First-principles data

- LiSn(NH2)3 (space group P21/c, no. 14): r2SCAN+rVV10 layer spacing in the crystal 5.65 Å, shortest contact between layers 2.20 Å
- Fe4TeSe3 (space group Amm2, no. 38): r2SCAN+rVV10 layer spacing in the crystal 5.73 Å, shortest contact between layers 3.78 Å